Task: estimate the PBEsol result for the band of the wag of CH2 bonded to two C (one mode per cell) at the reacting site after the step O-H* + Si(nPr)Cl3 → O-Si(nPr)Cl2* + HCl on amorphous SiO2 with 4.1 OH per nm² (1.5 nm² cell) (remark: such values missed their lab check in r2SCAN+rVV10; one small patch, and a learned potential made the glass; the product may have lower forms).
Answer: harmonic vibrational frequency 1303 1/cm

Q: What does HSE06 on r2SCAN geometries give for an O atom (bonded to 2 In and 1 Ga; 3.00 Å from the defect) at interstitial H (charge -1; as H on metal; nearest metals Zn at 1.6 Å, Zn at 2.6 Å, Ga at 2.7 Å, Zn at 3.1 Å and In at 3.1 Å) in amorphous InGaZnO4 of low density (5.24 g/cm³) (remark: such values missed their lab check; a learned potential made the glass; usually not the lowest form at this charge)?
A: The electric quadrupole coupling constant C_Q of the O-17 nucleus is 5.78 MHz.

Task: estimate the rev-vdW-DF2 result for Si2H6 adsorbed on Rh(111) precovered with 1.9 acac per nm² (1.57 nm² cell, acac: acetylacetonate) (remark: this method missed its lab check on clean surfaces; an adsorbed state may be short-lived; only a state on top of the layer, and a chemisorbed one may have been missed; it may split as it lands).
Answer: adsorbate binding energy (negative = attractive) -0.27 eV

Task: estimate the r2SCAN result for the Σ13 (111) twist grain boundary in fcc Cu (remark: not checked against measurements).
Answer: work of separation 2.73 J/m²

Task: estimate the RPBE result for Ta (space group Im-3m) (in tension along [111], other stresses relaxed) (remark: past the first instability in r2SCAN).
Answer: Cauchy stress at 37.5% tensile strain 26.9 GPa and Cauchy stress at 40% tensile strain 26.1 GPa

Q: What does CCSD(T)//ωB97X-D3(BJ) give for the gas-phase ion-pair formation e⁻ + SnMe2(OH) → SnMe(OH)⁺ + CH3⁻ + e⁻ (remark: not checked against measurements)?
A: The 0 K thermochemical threshold energy is 9.47 eV.

Q: What does HSE06 + Boltzmann transport with a constant mean free path give for orthorhombic TiNiSi (r2SCAN-relaxed structure, b < a < c) (remark: the same calculation in r2SCAN missed its lab check)?
A: The ordinary R_H at 295 K (H ∥ a, low-field limit, negative if electron-like) is -172 ×10⁻¹⁰ m³/C, the weak-field ordinary Hall coefficient at 295 K with the magnetic field along the b axis is 69.9 ×10⁻¹⁰ m³/C, the ordinary Hall coefficient R_0 in the low-field limit (T = 295 K, H ∥ c, negative for electrons) is 55.4 ×10⁻¹⁰ m³/C and the orientationally averaged weak-field ordinary Hall coefficient at 295 K is -15.5 ×10⁻¹⁰ m³/C.

Q: What does r2SCAN give for V_{O}–Ge_{Ga} in monoclinic Ga₂O₃ (defect charge +1, 3-fold O site (O–Ga 1.84–1.94 Å) and 4-fold Ga site (Ga–O 1.84–1.87 Å))?
A: The Bader partial charge q on one oxygen atom lying 3.1 Å from the defect center is -1.30 e, the Bader partial charge q on one oxygen atom lying 3.4 Å from the defect center is -1.29 e, the mean QTAIM charge q(O) of 2 atoms 3.6 Å from the centre of the defect is -1.29 e and the Bader partial charge q on one gallium atom lying 3.9 Å from the defect center is 1.92 e.